a-In-Zn-O (cation ratio In:Zn = 1:2), In atom (bonded to 5 O; to 6 O without the defect; 2.61 Å from the defect) at an O vacancy (charge 0; the missing O was bonded to 2 In and 2 Zn; nearest metals Zn at 2.1 Å, Zn at 2.2 Å, In at 2.3 Å, In at 2.6 Å and Zn at 3.3 Å); r2SCAN (remark: such values missed their lab check, which had only other elements; a learned potential made the glass); ¹¹⁵In C_Q: 220 MHz; electric field gradient asymmetry parameter: 0.29
a-In-Ga-O (cation ratio In:Ga = 2:1), In atom (bonded to 5 O at 2.09 to 2.22 Å), defect-free, quenched sample 4; r²SCAN with semicore states (remark: such values missed their lab check, which had only other elements; a learned potential made the glass); ¹¹⁵In C_Q: 164 MHz